Computed values

TiAl3(112) [I4/mmm] deposited on BN(110) [F-43m] by r²SCAN+rVV10 (remark: this method failed a lab check: work of separation) -> work of separation 1.93 J/m²
Fd-3m PrMg2(100) on Fd-3m PrPt2(100) by r²SCAN+rVV10 -> work of separation 2.79 J/m², shortest distance across 2.58 Å, contact potential -1.21 eV
CoSi2(111) [Fm-3m] deposited on Fe2B(101) [I4/mcm] by r²SCAN+rVV10 -> work of separation 3.65 J/m², shortest distance across 2.06 Å, contact potential 1.01 eV
Sn(110) [I41/amd] deposited on Ag3Sn(001) [Pmmn], coincidence cell 4 by r²SCAN+rVV10 -> work of separation 1.18 J/m², shortest distance across 2.75 Å, contact potential 0.0867 eV
BaF2(111) [Fm-3m] deposited on CuPN2(100) [I-42d] by r²SCAN+rVV10 -> work of separation 0.605 J/m², shortest distance across 1.96 Å, interface dipole -1.13 eV
F-43m AlP(110) on Cc Cu2GeSe3(010) by r²SCAN+rVV10 -> work of separation 1.74 J/m², shortest distance across 2.23 Å, interface dipole -0.287 eV
GaGeTe(0001) [R-3m] deposited on Cs2Se3(110) [Cmc21] by r²SCAN+rVV10 -> work of separation 0.216 J/m², shortest distance across 3.40 Å, interface dipole 0.464 eV
Cu(110) [Fm-3m] deposited on InSe(0001) [P-6m2], coincidence cell 2 by r²SCAN+rVV10 (remark: this method failed a lab check: work of separation) -> work of separation 0.896 J/m²
GaN(11-20) [P63mc] deposited on ZrO2(100) [P42/nmc] by r²SCAN+rVV10 -> work of separation 1.33 J/m², shortest distance across 1.89 Å, interface dipole 1.38 eV
Fm-3m K2SiF6(111) on Fm-3m BaF2(111) by r²SCAN+rVV10 -> work of separation 0.260 J/m², shortest distance across 2.55 Å, interface dipole -0.392 eV
film of Nb(110) on HfN(110) by r²SCAN+rVV10 -> work of separation 3.80 J/m², work of adhesion (at most twice the metal's surface energy) 3.80 J/m², contact angle 57.7 degrees, spacing 1.99 Å
Tm(10-10) [P63/mmc] deposited on PrNbO4(010) [C2/c] by r²SCAN+rVV10 (remark: this method failed a lab check: work of separation) -> work of separation 1.82 J/m²